Calculated properties

the strontium zirconium titanium oxide Sr2ZrTiO6 [Fm-3m] was studied in TPSS, where its V/N equals 13.2 Å³/atom.